Simulation summary

When RuOF4 + SiH2Cl2 → RuO(SiHCl2)F3 + HF (silylation, gas phase) is calculated with ωB97X-D3(BJ), the H–F internuclear separation for the new bond in the second-listed product is 0.93 Å and the Mayer bond order (MBO) of the newly formed H–F bond in the second product is 0.97.
When Cu_i in alpha-aluminium oxide (total magnetic moment 1 μB for q = 0 and 0 μB for q = -1, metastable configuration at q = -1) is calculated with DD-r2SCAN (remark: one charge is never the lowest (negative U); such values missed their lab check), the vertical photoionisation energy for electron release from charge state -1 is 3.23 eV and the vertical luminescence energy for valence-band hole capture, initial defect charge -1 is 6.92 eV.
We ran DD-PBE0 on HSE06 geometries on Rh_Hf in m-hafnium dioxide (charge +1, spin 1, about C1 symmetry, nucleus: O with 1 Rh at 1.84 Å and 2 Hf at 2.31 to 2.33 Å, 1.84 Å from the atom with the most spin) (remark: the sign means little, as η is near 1) and found that its e²qQ/h for ¹⁷O is 3.86 MHz.
We ran r2SCAN on interstitial F at the Σ3 (111)[1-10] symmetric tilt grain boundary in diamond-cubic Si (charge state +1, single solute atom in a 1.16 nm² boundary cell) (remark: not checked against measurements; no finite-size charge correction) and found that its segregation energy at the most stable site, relative to an interstitial site in bulk Si (negative = favorable segregation) is -0.08 eV.
We ran RPBE on an ordered alloy formed by replacing 1 out of every 16 Mo atoms with Sb in molybdenum in No. 229 (Mo15Sb cell in Pm-3m, no net charge, uniaxial-stress tension in [100], other stress components zero) and found that its true stress σ at a tensile strain of 1% is 2.82 GPa, its true stress σ at a tensile strain of 2.5% is 6.67 GPa, its true stress σ at a tensile strain of 5% is 12.1 GPa, its true stress σ at a tensile strain of 7.5% is 16.4 GPa, its true stress σ at a tensile strain of 10% is 19.2 GPa and its true stress σ at a tensile strain of 12.5% is 20.4 GPa.
When an Al atom (in AlCl2; bonded to 2 Cl, and to 2 O of the surface) of reacted AlCl3 (split into AlCl2 (on Ga and O) and Cl (on Ga)) on clean β-Ga2O3(010) surface (adsorbed at an areal density of 0.73/nm²) is calculated with r2SCAN+rVV10 (remark: the surface is metastable, as it has a lower form; other products may be lower), the d_min(Al–Cl) is 2.07 Å, the distance from Al to its farthest bonded Cl neighbor is 2.20 Å, the shortest adsorbate–surface Al–O distance is 1.75 Å, the longest Al–O(surf) bond length is 1.80 Å and the height relative to the topmost heavy atom of the surface before adsorption is 1.3 Å.
When an N atom (in a molecule with no bond to the surface; bonded to H, C and Si; one of 2 alike) of intact adsorbed SiH2(NHtBu)2 on β-Si3N4(0001) with 6.0 NH2 and 6.0 NH per nm² (coverage 0.67 per nm²) is calculated with r2SCAN on r2SCAN+rVV10 geometries, the Q_Bader of N (ground state) is -1.61 e, the net Bader charge of the core-ionized nitrogen atom, core-hole charge included is -1.41 e, the Bader electrons gained by the adsorbate upon core-hole creation (overestimates the charge transfer) is 0.08 and the highest minus lowest initial-state N 1s core-level shift (CLS) among like atoms is 0.06 eV.
When a surface Si atom (bonded to 3 Ti, and to O of the adsorbate; 0.1 Å above the adsorbate-free surface's top heavy atom) beside reacted MoOCl4 (split into Cl2Mo (on Si and Ti), O (on Si and Ti) and 2 × Cl (on Ti)) on bare C54-TiSi2(001) (coverage 0.64 per nm²) is calculated with r2SCAN on r2SCAN+rVV10 geometries (remark: the thin slab distorts; the surface is metastable, as it has a lower form; other products may be lower), the Q_Bader of Si (ground state) is 0.43 e and the net Bader charge of the core-ionized silicon atom, core-hole charge included is -0.02 e.
We ran HSE06 on As on N's site next to Fe on Ga's site in wurtzite GaN in P63mc (charge +1, spin 2, about C3v symmetry, nucleus: Ga with 4 N at 1.92 to 1.98 Å, 2.85 Å from the atom with the most spin, mean of 3 alike) (remark: may be spin-contaminated; the isotropic part lacks core polarization) and found that its smallest-magnitude principal value of the ⁶⁹Ga hyperfine tensor is 4.94 MHz, its ⁶⁹Ga principal hyperfine coupling constant (second largest in magnitude) is 5.52 MHz and its ⁶⁹Ga A-tensor eigenvalue of largest magnitude is 7.53 MHz.
We ran PBEsol on HSE06 geometries on the v_N–Y_Al center in aluminium nitride (charge -2, spin 1/2, about Cs symmetry, nucleus: Al with 4 N at 1.86 to 1.90 Å, 5.3 Å from the atom with the most spin, mean of 2 alike) (remark: the isotropic part lacks core polarization) and found that its isotropic hyperfine parameter a for ²⁷Al is 39.9 MHz and its ²⁷Al dipolar hyperfine coupling b (A_∥ = a_iso + 2b) is 2.13 MHz.
We ran r2SCAN on r2SCAN+rVV10 geometries on a (10-10) slab in vacuum with 6 cation layers cleaved from bulk wurtzite ZnO (space group P6_3mc) (2×1 cell, bare, doped with 2 N for O and 1 O vacancy per 34 Å² cell, dopants in the middle layers) (remark: not checked against measurements; unsure, as the film's gap is nearly or fully closed in r2SCAN+rVV10) and found that its dissolution energy of N from NH3 with formation of H2O is 2.949 eV per N and its doping-induced change in vacuum-level offset (absolute value) is 1.01 eV.
We ran rev-vdW-DF2 on CH3N(CH2)CH2CH2N adspecies on the Al termination of Ni2Al3(10-11) (remark: this method missed its lab check) and found that its formation energy relative to CH4(g), NH3(g) and H2(g) is 1.60 eV.